{"formula": "In2Ga2BN5", "sg": "R3m", "xc": "GGA-PBEsol", "E_form [eV atom⁻¹]": -0.13}
{"formula": "SrCo3AlGa", "sg": "P63/mmc", "xc": "PBEsol+DMFT", "largest local d moment surviving at long times in the paramagnet [μB]": 0.636, "max. d-shell μ_inst [μB]": 1.466, "mass enhancement m*/m": 2.393}
{"formula": "Cs2PbBr4", "sg": "C2/m", "case": "(010) in-plane biaxial strain of +1%", "xc": "TM", "calculated minimum direct energy gap [eV]": 3.151}
{"formula": "Mg6NiPtPd4", "sg": "I4/mmm", "case": "-0.8% uniaxial strain along [001]", "xc": "HSE06", "volume [Å3/atom]": 15.4}
{"formula": "Ti2AlC", "sg": "R-3m", "xc": "TM", "E_form [eV atom⁻¹]": -0.72}
{"formula": "cubic inverse perovskite Ca3GeO", "xc": "rev-vdW-DF2", "E_form [eV atom⁻¹]": -1.71}
{"formula": "Ba2OsBiO6", "sg": "R-3", "case": "at a pressure of 1.5 GPa", "xc": "SevenNet-l3i5+D3(BJ) (machine-learned potential)", "remark": "not the ground state", "minimum optical phonon frequency ω_min at the Γ point (imaginary modes negative) [1/cm]": 46.54}
{"formula": "YTlSe2", "sg": "P63/mmc", "case": "+2% biaxial strain parallel to (0001), zero out-of-plane strain", "xc": "r²SCAN", "remark": "without LO-TO splitting", "maximum zone-center phonon frequency (no LO-TO splitting) [1/cm]": 219}